Simulation summary

| Crystal | Symmetry | System | Theory | Remark | Lowest principal value of the migration dipole tensor, P_saddle − ⟨P_ground⟩ with the ground state averaged over its orientations (positive when it dilates the lattice) [eV] | ΔP2 (ΔP1 ≤ ΔP2 ≤ ΔP3), principal values of the saddle-point elastic dipole minus the orientation-averaged ground-state dipole, positive = expansive [eV] | Maximum eigenvalue of the elastic dipole difference P_saddle − ⟨Pgs⟩, with ⟨ ⟩ the average over orientations (positive = expansive) [eV] |
|---|---|---|---|---|---|---|---|
| beta-Si3N4 | P63/m | Fe migration by the interstitial mechanism, path: the lowest for long-range travel along one line, charge +1 | r2SCAN meta-GGA | the supercell may bias an open shell's anisotropy; not checked against measurements | -1.2 | -0.1 | 4.3 |
| monoclinic hafnia | P2₁/c, monoclinic | migration of the beryllium interstitial, path: the lowest for long-range travel along one line, charge +2 | GGA-PBEsol | a rival form or path lies close; not checked against measurements | -5.1 | 2.9 | 8.9 |
| 4H-SiC | P63mc | B migration by the vacancy mechanism, path: the lowest for long-range travel within one plane, on Si's site, paired with a vacancy of Si, charge -2 | GGA-PBEsol | a rival form or path lies close; the pair may not be bound; the supercell may bias an open shell's anisotropy; not checked against measurements | -11.1 | -0.5 | 9.1 |
| diamond (carbon) | - | migration of the manganese interstitial, path: the lowest for long-range travel, charge +1 | HSE06 hybrid DFT | a doubtful electronic state; the same calculation in r2SCAN missed its lab check | -15.2 | 11.4 | 17.0 |
| fluorite-type CoSi2 | Fm-3m | Cu migration by the vacancy mechanism, path: the lowest for long-range travel, on Co's site, paired with a vacancy of Co | r2SCAN meta-GGA | a rival form or path lies close; not checked against measurements | 2.3 | 6.1 | 7.8 |
| low quartz (silica) | - | migration of the hydrogen interstitial, path: the lowest for long-range travel along one line, charge +1 | HSE06 hybrid DFT | not checked against measurements | -8.6 | 1.2 | 6.2 |
| monoclinic zirconium dioxide | - | migration of the germanium interstitial, path: the lowest for long-range travel within one plane, charge +4 | HSE06 hybrid DFT | a rival form or path lies close; not checked against measurements | -15.3 | 8.7 | 18.6 |
| silicon | - | migration of the carbon interstitial, path: the lowest for long-range travel, charge 0 | GGA-PBEsol | the same calculation in r2SCAN missed its lab check | -12.3 | -0.2 | 3.4 |
| magnesium oxide | - | migration of the nickel interstitial, path: the lowest for long-range travel, charge 0 | GGA-PBEsol | not checked against measurements | -5.6 | -2.2 | 5.4 |
| ruthenium | - | diffusion of ruthenium-site vanadium via ruthenium vacancies, path: the lowest for long-range travel | GGA-PBEsol | a rival form or path lies close; this method missed its lab check | -0.1 | 1.0 | 11.7 |
| theta-tantalum nitride | - | diffusion of tantalum-site indium via tantalum vacancies, path: the lowest for long-range travel within one plane | GGA-PBEsol | a rival form or path lies close; not checked against measurements | -4.2 | 1.4 | 13.4 |
| gallium nitride | - | diffusion of gallium-site magnesium via gallium vacancies, path: the lowest for long-range travel within one plane, charge -4 | GGA-PBEsol | the pair may not be bound; a rival form or path lies close; not checked against measurements | -11.0 | -2.7 | 5.2 |
| bixbyite indium(III) oxide | - | migration of the manganese interstitial, path: the lowest for long-range travel, charge +2 | GGA-PBEsol | the supercell may bias an open shell's anisotropy; not checked against measurements | -0.1 | 7.7 | 9.9 |
| alpha-quartz germania | - | migration of the copper interstitial, path: the lowest for long-range travel along one line, charge +1 | GGA-PBEsol | not checked against measurements | -1.1 | 0.4 | 1.9 |
| zinc oxide | - | migration of the silicon interstitial, path: the lowest for long-range travel within one plane, charge +4 | GGA-PBEsol | a rival form or path lies close; not checked against measurements | 6.0 | 11.9 | 13.9 |
| sapphire (aluminum oxide) | - | migration of the silicon interstitial, path: the lowest for long-range travel within one plane, charge 0 | HSE06 hybrid DFT | not checked against measurements | -34.0 | 0.5 | 14.6 |